compound & space group & case & method & density of broken bonds [per nm²] & longitudinal elastic stiffness along the plane's normal [GPa] \\
\hline
strontium difluoride & Fm-3m & cleavage along the (110) plane, fluorite-type structure, cut between atomic planes 2.05 Å apart, with Sr and F outermost on both sides & DFT (r2SCAN) & 33.8 & 121 \\